Crystal	Case	Theory	Remark	Vacancy hopping barrier through exchange with a neighbouring Ti atom [eV]
Ti vacancy in amorphous Ru$_{50}$Ti$_{50}$	averaged over sites	RPBE on r2SCAN geometries	not checked against measurements; a learned potential made the glass; only 1 site gave a value; sites were chosen for an easy hop of the host's atom	0.91